Computed values

Within derived from G₀W₀@HSE06, K2Sn2O3 in I213 is found to have a widening of HSE06's gap by G0W0 of 0.93 eV.